Simulation summary

Mo3W2Nb (space group C2/m, monoclinic), (001) biaxial strain, ε = +1.6% by PBE → DOS within ~0.2 eV of EF 0.492 states/eV per atom
Ru2HfSc (space group P4/mmm, tetragonal) by r2SCAN+rVV10 → DOS within ~0.2 eV of EF 0.425 states/eV per atom, average Fermi velocity 6.449 10⁵ m/s
ordered W0.5Mo0.5PBr (space group P-6m2, hexagonal), under 2 GPa by rev-vdW-DF2 → DOS within ~0.2 eV of EF 0.932 states/eV per atom
Sn2Zn2Au (space group Ccc2, orthorhombic), uniaxial strain ε = +1.5% along [010] by PBE+D3(BJ) → DOS within ~0.2 eV of EF 0.385 states/eV per atom